DFT results

1. trigonal Ti3WAl2 (P-3m1): LDA (VWN) density of states within about 0.2 eV of the Fermi energy 0.440 states/eV per atom